Simulation summary

Calculations on CH₃NC(CH₃)(O)NCH₃_ads → Me-amd_ads + O_ads on the (0001) face of Ru (Me-amd: N,N'-dimethylacetamidinate) with harmonic transition-state theory on r²SCAN+rVV10//rev-vdW-DF2 (remark: the same calculation in rev-vdW-DF2 missed its lab check on barriers) yield a log10(kf/s⁻¹) at 200 °C of 8.7, a log10(kf/s⁻¹) at 300 °C of 9.5, a log10(kf/s⁻¹) at 400 °C of 10.1 and a log10 of the reverse reaction rate per site in s⁻¹ at unit coverages and 300 °C of -3.6.

With harmonic transition-state theory on rev-vdW-DF2, we obtain for the reaction Mo((CH3)3CN)2(N(CH3)2)2* → Mo((CH3)3CN)(N(CH3)2)2* + (CH3)3CN* on Mo(321) (remark: this method missed its lab check on barriers; no saddle was found on the path) a log10(kf/s⁻¹) at 200 °C of 10.6, a log10(kf/s⁻¹) at 300 °C of 11.0, a log10(kf/s⁻¹) at 400 °C of 11.2, a log10 of the reverse reaction rate per site in s⁻¹ at unit coverages and 300 °C of -8.9 and a log10 of the fraction of gas-phase collisions with the surface that lead to reaction at 300 °C of 0.0.

Calculations on the reaction PO* → O* + P* on Si-terminated CoSi2(111) with harmonic transition-state theory on RPBE//rev-vdW-DF2 yield a log10(kf/s⁻¹) at 200 °C of 3.3, a log10(kf/s⁻¹) at 300 °C of 5.0, a log10(kf/s⁻¹) at 400 °C of 6.2 and a log10 of the reverse reaction rate per site in s⁻¹ at unit coverages and 300 °C of 8.8.

With harmonic transition-state theory on optB88-vdW//rev-vdW-DF2, we obtain for c-[C(CHCH₂)CHCHCHCH]* + O* → c-[C(CHCH)CHCHCHCH]* + OH* on Ir(211) (remark: the same calculation in rev-vdW-DF2 missed its lab check on barriers) a log10(kf/s⁻¹) at 200 °C, per site at unit coverages of -3.2, a log10(kf/s⁻¹) at 300 °C, per site at unit coverages of -0.4, a log10(kf/s⁻¹) at 400 °C, per site at unit coverages of 1.6 and a log10 of the reverse reaction rate per site in s⁻¹ at unit coverages and 300 °C of 3.5.

With harmonic transition-state theory on RPBE//rev-vdW-DF2, we obtain for the reaction Rh(CH2CHCH)* → Rh* + CH2CHCH* on Rh(211) (remark: the saddle has no imaginary mode on a rigid slab) a log10(kf/s⁻¹) at 200 °C of 7.9, a log10(kf/s⁻¹) at 300 °C of 8.7, a log10(kf/s⁻¹) at 400 °C of 9.3 and a log10 of the reverse reaction rate per site in s⁻¹ at unit coverages and 300 °C of 11.5.

Calculations on Al(CH₂CHCH₂)(CH₃)* → Al(CH₃)* + CH₂CHCH₂* on Al/Co-terminated CoAl(110) with harmonic transition-state theory on rev-vdW-DF2 (remark: this method missed its lab check on barriers) yield a log10(kf/s⁻¹) at 200 °C of 11.3, a log10(kf/s⁻¹) at 300 °C of 11.6, a log10(kf/s⁻¹) at 400 °C of 11.9 and a log10 of the reverse reaction rate per site in s⁻¹ at unit coverages and 300 °C of 8.6.